{"compound": "Ge4Te3Se", "system": "2D sheet", "method": "DFT-PBE", "EA [eV]": 3.44}
{"compound": "RbGaF4", "space_group": "I-4m2", "system": "(100) face, slab thickness = 11.1 Å", "method": "DFT-PBE", "EA [eV]": 3.29}
{"compound": "MgCd2SeTe2", "space_group": "Cm", "system": "(010) surface, 6.7 Å film", "method": "DFT-r2SCAN", "EA [eV]": 3.54}
{"compound": "strontium hydride (SrH2)", "space_group": "Fm-3m", "system": "(110) face, slab thickness = 10.4 Å", "method": "PBE+D4", "EA [eV]": 1.77}